Q: What does PBE0-D3(BJ) give for gaseous O2?
A: The O-O distance is 1.19 Å.